Simulation summary

| formula | case | method | remark | initial-state O 1s binding-energy shift (relative to its element's mean in the defect-free film) [eV] | initial-state O 1s binding-energy shift (relative to the same atom without the defect) [eV] |
|---|---|---|---|---|---|
| amorphous InGaZnO₄ quenched at 3 K/ps | O atom (bonded to 2 In, 1 Ga and 1 Zn; 2.93 Å from the defect) at interstitial H (charge -1; as a hydroxyl; nearest metals Zn at 2.3 Å, Zn at 2.5 Å, In at 2.6 Å, In at 2.6 Å and Ga at 3.0 Å) | DFT (r2SCAN) | not checked against measurements; a learned potential made the glass; it may ionize in a larger cell; metals trap two of the electrons, and in HSE06 such forms are almost never as stable as charge +1; without the cell's charged background, about 0.2 eV higher per unit of positive charge; with the core hole its sign may differ | 0.74 | 0.11 |